r²SCAN run on Cr2S3 (space group P2_1/m, no. 11) finished: formation energy = -1.03 eV/atom; vs measured: Cr2S3 (phase not stated): formation enthalpy = -110 kcal/mol (298 K)